[r²SCAN] V_O with 2 added H near the a-HfO₂/a-InGa₃Zn₂O₈ interface, d_int = 1.4 Å (in a-InGa₃Zn₂O₈, from interface #1) (remark: one site in one model; includes a wider rearrangement of the stack; a lower structure may be missing; the passivant doesn't stay bonded at the defect; not checked against measurements): E_bind(2 H) referenced to free atoms, positive for binding, q = +2 for both initial and final states = 4.52 eV, binding energy against dissociation into 2 free H atoms (positive = bound), at E_F = E_V of amorphous InGa₃Zn₂O₈ = 9.30 eV, energy required to remove 2 H as free atoms, with E_F at the mid-gap of amorphous InGa₃Zn₂O₈ = 7.59 eV, E_b relative to 2 free H atoms (positive if bound), E_F at the CBM of a-InGa₃Zn₂O₈ = 5.88 eV
[HSE] SiO₂-on-GaN heterostructure with (11̄00) substrate orientation, Si atom (bonded to 3 O at 1.65 to 1.67 Å and 1 Si at 2.44 Å; 1.3 Å from the defect's centre; 5.7 Å into the amorphous SiO2 from the interface) at an O vacancy (charge 0; 5.5 Å into the amorphous SiO2 from the interface) in a stack (remark: one small model of the interface): net charge on Si from ground-state IAO population analysis = 1.41 e
[DD-PBE0 on HSE06 geometries] baddeleyite (ZrO₂), nearest-neighbor Ga_{Zr}–Si_{Zr} pair, charge 0, spin 1/2, about C1 symmetry, nucleus: O with 1 Si at 1.64 Å, 1 Ga at 2.04 Å and 1 Zr at 2.19 Å, 4.25 Å from the atom with the most spin (remark: a lower, rearranged state exists): a_iso(¹⁷O) = -3.49 MHz, ¹⁷O dipolar hyperfine coupling T (A∥ = a_iso + 2T) = -3.99 MHz, nuclear quadrupole coupling constant of ¹⁷O = 3.20 MHz, Voronoi spin population of the atom = 0.022 electrons
[PBEsol on HSE06 geometries] wurtzite GaN, nearest-neighbor Li_{Ga}–Mg_{Ga} pair, charge -1, spin 1, about Cs symmetry, nucleus: Ga with 4 N at 1.95 Å, 5.99 Å from the atom with the most spin: ⁶⁹Ga quadrupole coupling constant = 0.17 MHz, Voronoi spin population of the atom = -0.001 electrons
[optB86b-vdW] bilayer of GaSe-type GaInSe2 (Se-In-Ga-Se from the bottom) on ZrSe2 midway between AbC AccA and AbC BaaB stacking, site letters run upward, cations lowercase and anions uppercase, layers constrained to equal in-plane lattice constants (remark: not checked against measurements; sensitive to the choice of valence shells): energy relative to AbC AccA stacking = 21.90 meV per unit cell, interlayer separation measured between the facing planes of atoms = 3.180 angstrom
[LAK on r²SCAN geometries] amorphous mixed oxide of indium, gallium and zinc in the atomic proportions 2:1:1, O atom (neighbours Ga at 1.79 Å (which has 4 O), Ga at 1.89 Å (5 O), In at 2.13 Å (6 O); 3.44 Å from the defect) at an O vacancy holding two H (charge 0; as two H on metals; the missing O was bonded to 1 In, 2 Ga and 1 Zn; nearest metals Ga at 1.7 Å, Zn at 1.8 Å, In at 2.2 Å, Ga at 3.1 Å and In at 3.7 Å) (remark: such values missed their lab check; a learned potential made the glass): ¹⁷O QCC (C_Q) = 4.20 MHz, asymmetry η_Q of the quadrupole coupling tensor = 0.39
[CCSD(T)//ωB97X-D3(BJ)] gas-phase electron-impact dissociative ionization e + WCl₅(OH) → WCl₅⁺ + OH + 2e (remark: not checked against measurements; some of this molecule's thresholds have a large triples correction): reaction threshold energy from thermochemistry at 0 K = 11.50 eV
[HSE] N_O substitutional defect near the Al₂O₃/Al₀.₂₅Ga₀.₇₅N(0001) interface, 1.7 Å into amorphous Al₂O₃ from interface 2 (N face, (0001̄), of Al₀.₂₅Ga₀.₇₅N), site bonded to 3 Al (remark: one site in one model; includes a wider rearrangement of the stack; not converged with the cell's size; this method missed its lab check): effective correlation energy U_eff at charge state +1 = -0.70 eV
[HSE] sinoite (Si₂N₂O), nearest-neighbor Al_{Si}–B_{Si} pair, charge 0, spin 1, about C1 symmetry, nucleus: Si with 1 O at 1.62 Å and 3 N at 1.70 to 1.77 Å, 1.77 Å from the atom with the most spin (remark: the isotropic part lacks core polarization): isotropic part of the ²⁹Si hyperfine tensor = 14.5 MHz, ²⁹Si anisotropic hyperfine parameter b (with A∥ = a + 2b) = 0.11 MHz
[r²SCAN] monoclinic HfO2 [P21/c], Sc on Hf's site next to interstitial Cu, net spin 0 μB at charge 0 and 1 μB at charge -1, in a metastable form at charge 0 (remark: one charge is never the lowest (negative U); such values missed their lab check): Franck–Condon relaxation energy in charge state 0 after a vertical transition from charge state -1 = 1.18 eV, mean number of phonons emitted (Huang–Rhys factor) on relaxing in charge state 0 from the charge -1 geometry = 32, accepting-mode phonon energy ħΩ for charge state 0, along the 0/-1 configuration coordinate = 32 meV, accepting-mode phonon energy ħΩ for charge state -1, along the 0/-1 configuration coordinate = 28 meV
[r²SCAN] cubic PtAl₂ [Fm3̄m, no. 225], fluorite phase, constant 2 GPa hydrostatic tensile prestress, uniaxial tension along [100] with all other stresses relaxed, stress and strain measured from the prestressed state (remark: past the first instability in r2SCAN): lateral strain normal to both the tensile axis and [010] at 25% elongation = -8.1 %, lateral strain normal to both the tensile axis and [010] at 27.5% elongation = -8.6 %, lateral strain normal to both the tensile axis and [010] at 30% elongation = -9.1 %, lateral strain normal to both the tensile axis and [010] at 32.5% elongation = -9.6 %, lateral strain normal to both the tensile axis and [010] at 35% elongation = -9.8 %, lateral strain normal to both the tensile axis and [010] at 37.5% elongation = -10.2 %
[HSE06 on r²SCAN geometries] amorphous In-Ga-Zn oxide (In:Ga:Zn = 4:1:1), O atom (bonded to 3 In at 2.06 to 2.20 Å), defect-free, quenched sample 5 (remark: such values missed their lab check; a learned potential made the glass): ¹⁷O QCC (C_Q) = 5.31 MHz